compound  symmetry  case  method  remark  result
zinc-blende indium monoantimonide  -  gadolinium-on-indium substitution, 1 in 16  PBEsol  -  substitution energy -0.41 eV
rhombohedral InZr₂N  R-3m  (11-20) surface plane, 4.9 Å film  r2SCAN+SOC  doubtful: it includes the strain energy of another functional's geometry  surface energy 1.64 J/m²
LiAuC2  P-6m2  (11-20) surface, 9.4 Å film  LDA  -  ionization energy 6.14 eV
TiTaCu2Ge4  P4mm  neutral Ta-on-Cu antisite, 32-atom cell, from the pure elements  LDA  doubtful: it includes the strain energy of another functional's geometry  formation energy 1.20 eV
trigonal Ag₃CaSr₂  P-3m1  (10-10) surface plane, 13.9 Å film  r2SCAN+SOC  -  density of states within about 0.2 eV of the Fermi level 0.780 states/eV per atom
tetragonal Al₄Ga₄Mg₅  I4/m  -  BEEF-vdW  -  density of states within about 0.4 eV of the Fermi level 0.368 states/eV per atom
monoclinic Ni₇Mn₂Y₃  C2/m  rhenium-on-manganese substitution, 1 in 6  HSE06  -  density of states within about 0.4 eV of the Fermi level 0.409 states/eV per atom; spin polarisation near the Fermi level -20.42 %; net spin moment of the cell 24.15 μB; largest spin moment on one atom 3.852 μB
tetragonal CuAgAsO₄  I-4  neutral silver-on-copper antisite defect, 28-atom cell  B3LYP  -  largest spin moment on one atom 0.718 μB